With r²SCAN+rVV10, we obtain for Li2YBiTe4 in P2/m an electron mass (along b) of 0.27 m_e, an electron mass (at 8° from the normal to the ab plane) of 0.29 m_e and an electron mass (at 8° from a) of 0.46 m_e. With r²SCAN+rVV10, we obtain for Tl2(HF2)F in Immm an electron mass (along c) of 0.53 m_e, an electron mass (along b) of 0.54 m_e and an electron mass (along a) of 0.73 m_e.